DFT results

[PBE0-D3(BJ)/SMD//B3LYP-D4] oxidative attack of H2O2 on the Ge–S bond of the GeH2(OH)–SGeH3 cluster model of GeS2 in water, 3 further explicit waters, etchant at 1 mol/L, multistep oxidation (remark: this method missed its lab check): complexation free energy at 25 °C (reactant complex minus separated reactants) = 17.5 kJ mol⁻¹, ΔG(TS1) relative to the separated reactants, S-O bond forming and O-O bond breaking, 25 °C = 129.9 kJ mol⁻¹, Gibbs energy of the first intermediate relative to the separated reactants (with the bond whole after the oxidant has split, 25 °C) = -63.3 kJ/mol, ΔG(TS2, 2 H transfers) vs. separated reactants at 25 °C = -56.3 kJ mol⁻¹
[r2SCAN-D4/SMD//B3LYP-D4] HF attack on a SiF3-OSi(OH)3 cluster representing SiO2 with Si–O bond rupture in aqueous medium, 2 further explicit waters, etchant at 1 mol/L, associative path (remark: this method missed its lab check): complexation free energy at 25 °C (reactant complex minus separated reactants) = 12.0 kJ mol⁻¹, Gibbs free energy of the first transition state (Si-F bond formation and H transfer) relative to the separated reactants at 25 °C = 22.4 kJ mol⁻¹, free-energy difference at 25 °C (first intermediate, an adduct, minus separated reactants) = -5.4 kJ mol⁻¹, ΔG‡ of TS2 (Si–O bond making with H transfer, 25 °C) measured from the separated reactants = 32.7 kJ mol⁻¹, Gibbs free energy of the second intermediate (adduct) relative to the separated reactants at 25 °C = 4.0 kJ mol⁻¹, G(TS3, Si-O breaking + H transfer) − G(separated reactants) at 25 °C = 15.5 kJ mol⁻¹